Computed values

## TiSiN2O in Cc, #9
PBEsol results
isotropic shear modulus μ (Hill approximation): 44.35 GPa
Hill-averaged Young's modulus: 117.1 GPa
ν_VRH: 0.320
v_L (polycrystal): 7.693 km s⁻¹
shear sound speed (polycrystalline): 3.961 km s⁻¹

## fluorite titanium dioxide
vdW-DF-cx results
isotropic shear modulus μ (Hill approximation): 83.61 GPa
Hill-averaged Young's modulus: 226.9 GPa
single-crystal elastic constant C11: 622.5 GPa
single-crystal elastic constant C12: 84.65 GPa
single-crystal elastic constant C44: 27.63 GPa
experiment: TiO2 (rutile, P42/mnm): shear modulus 108.1 GPa, Young's modulus 283 GPa (ceramic)

## cadmium cobalt oxide CdCoO2 in Cmmm, #65
MACE-MPA-0 (machine-learned potential) results
isotropic shear modulus μ (Hill approximation): 52.69 GPa
Hill-averaged Young's modulus: 139.7 GPa
max. Γ phonon freq. (computed cell): 505.7 cm^-1
ν_VRH: 0.325
v_L (polycrystal): 5.420 km s⁻¹
shear sound speed (polycrystalline): 2.758 km s⁻¹

## zirconium niobium tantalum nitride ZrNb2TaN4 in Cm, #8
MACE-MPA-0 (machine-learned potential) results
isotropic shear modulus μ (Hill approximation): 137.9 GPa
Hill-averaged Young's modulus: 363.9 GPa
ν_VRH: 0.319
v_L (polycrystal): 7.421 km s⁻¹
shear sound speed (polycrystalline): 3.823 km s⁻¹
elastic Debye temperature θ_D: 567.9 K